Computed values

At the harmonic transition-state theory on RPBE//rev-vdW-DF2 level, the reaction (Cp)* → CHCHCHCHCH* on Rh(111) precovered with 4.0 CO per nm² (slab area 1.01 × 10⁻¹⁴ cm² per cell) shows a log10(kf/s⁻¹) at 200 °C of 0.7, a log10(kf/s⁻¹) at 300 °C of 2.8, a log10(kf/s⁻¹) at 400 °C of 4.4 and a base-10 logarithm of the reverse reaction rate constant in s⁻¹ at 300 °C of 7.6. According to harmonic transition-state theory on r2SCAN+rVV10//rev-vdW-DF2, the reaction cyclo[CH(SiCl)CHCHCHCH]* → cyclo[CH(Si)CHCHCHCH]* + Cl* on Si/Ti-terminated C54-TiSi2(131) (axes a < b < c) (remark: the same calculation in rev-vdW-DF2 missed its lab check on barriers; the barrier may be too low, as DFT didn't follow the whole path) has a log10(kf/s⁻¹) at 200 °C of 8.1, a log10(kf/s⁻¹) at 300 °C of 8.9, a log10(kf/s⁻¹) at 400 °C of 9.5 and a log10 of the reverse rate constant in s⁻¹ at 300 °C, per site at unit coverages of -1.1. At the harmonic transition-state theory on r2SCAN+rVV10//rev-vdW-DF2 level, the splitting of surface-bound CuI into adsorbed copper and iodine atoms on Al-terminated CuAl2(001) in the θ phase (remark: the same calculation in rev-vdW-DF2 missed its lab check on barriers; the saddle has no imaginary mode on a rigid slab; the surface itself rearranges) shows a log10(kf/s⁻¹) at 200 °C of 10.7, a log10(kf/s⁻¹) at 300 °C of 11.0, a log10(kf/s⁻¹) at 400 °C of 11.1 and a log10 of the reactive sticking coefficient at 300 °C of 0.0. At the harmonic transition-state theory on rev-vdW-DF2 level, the SiBr_ads → Br_ads + Si_ads step on the Si-terminated Mo3Si(110) surface (remark: this method missed its lab check on barriers; the saddle is mainly another motion than the bond's breaking) shows a log10(kf/s⁻¹) at 200 °C of 10.6, a log10(kf/s⁻¹) at 300 °C of 10.9, a log10(kf/s⁻¹) at 400 °C of 11.2 and a log10 of the reverse rate constant in s⁻¹ at 300 °C, per site at unit coverages of 8.3. At the harmonic transition-state theory on RPBE//rev-vdW-DF2 level, the reaction Ru(Me-amd)2(CO)2* → Ru(Me-amd)(CO)2* + Me-amd* on Ru(0001) precovered with 10.1 H per nm² (1.59 nm² cell, Me-amd: N,N'-dimethylacetamidinate) (remark: the search may have missed a lower arrangement of the layer; DFT didn't follow the whole path; may be too fast, as any rise to the separated fragments isn't counted; the reactant is unbound in this method, so this means little) shows a log10(kf/s⁻¹) at 200 °C of 11.7, a log10(kf/s⁻¹) at 300 °C of 12.0 and a log10(kf/s⁻¹) at 400 °C of 12.2. At the harmonic transition-state theory on rev-vdW-DF2 level, SiH2I2(a) → SiH2I(a) + I(a) on the Si-terminated (10-12) face of TaSi2 (remark: this method missed its lab check on barriers; it probably has a faster way to split) shows a log10(kf/s⁻¹) at 200 °C of 11.1, a log10(kf/s⁻¹) at 300 °C of 11.2, a log10(kf/s⁻¹) at 400 °C of 11.3 and a log10 of the reactive sticking coefficient at 300 °C of 0.0. According to harmonic transition-state theory on RPBE//rev-vdW-DF2, the decomposition of chemisorbed or physisorbed CH3 to surface-bound CH2 and H on Ni/Si-terminated NiSi(111) has a log10(kf/s⁻¹) at 200 °C of -3.4, a log10(kf/s⁻¹) at 300 °C of -0.6, a log10(kf/s⁻¹) at 400 °C of 1.3 and a log10 of the reverse rate constant in s⁻¹ at 300 °C, per site at unit coverages of 2.5. According to harmonic transition-state theory on rev-vdW-DF2, the decomposition of adsorbed HCl to Cl and H adatoms on Si-terminated tetragonal-phase MoSi2(112) already carrying 9.7 F adatoms per square nanometer (slab area 1.24 × 10⁻¹⁴ cm² per cell) (remark: this method missed its lab check on clean surfaces' barriers; the surface itself rearranges; may include a further rebuilding of the surface) has a log10(kf/s⁻¹) at 200 °C of 6.7, a log10(kf/s⁻¹) at 300 °C of 7.5 and a log10(kf/s⁻¹) at 400 °C of 8.2.